Calculated properties

[AM05] Ru3CoNiAl5 (space group P4mm, #99), at 12 GPa: electronic density of states near the Fermi level (within about 0.2 eV) = 0.537 states/eV per atom
[r2SCAN+D3(BJ)] WRe2S4Se2 (space group P-6m2): electronic density of states near the Fermi level (within about 0.2 eV) = 0.442 states/eV per atom
[HSE06] LaZr2Si (space group Cmcm, #63): electronic density of states near the Fermi level (within about 0.2 eV) = 0.832 states/eV per atom
[r2SCAN+rVV10] Co6CuAg (space group Pmm2, #25): electronic density of states near the Fermi level (within about 0.2 eV) = 0.666 states/eV per atom, spin polarization ratio near the Fermi energy = -57.63 %, max. atomic spin moment ms = 2.043 μB
[r²SCAN] Al4NP2Sb (space group P3m1, #156): electronic density of states near the Fermi level (within about 0.2 eV) = 0.080 states/eV per atom
[r2SCAN+D3(BJ)] InBi (indium bismuthide) (space group P4/nmm, #129) (remark: doubtful: the k-mesh, or the interpolation on it, may be too coarse): electronic density of states near the Fermi level (within about 0.2 eV) = 0.233 states/eV per atom, mean Fermi speed = 6.120 10⁵ m/s
[r2SCAN+rVV10] AuAlOSe (space group P4/nmm, #129): electronic density of states near the Fermi level (within about 0.2 eV) = 0.142 states/eV per atom
[PBEsol] Ca6IrO (space group P-31m, #162) (remark: doubtful: the average over energy may be far from the value at the Fermi level itself, and can even change the other way): electronic density of states near the Fermi level (within about 0.2 eV) = 0.642 states/eV per atom